Calculated properties

r2SCAN run on Zr3Co2Ga3 (P-62m) finished: a-axis lattice constant = 6.824 Å, lattice parameter c = 3.299 Å, mass per unit volume = 7.499 g/cc, average nearest-neighbor distance = 2.644 Å, shortest bond length from Co to its first coordination sphere = 2.626 Å, distance from Co to its farthest first-shell neighbor = 2.673 Å
r2SCAN run on WPd₄ (I4/m) (remark: doubtful: it includes the strain energy of another functional's geometry) finished: formation energy = -0.07 eV atom⁻¹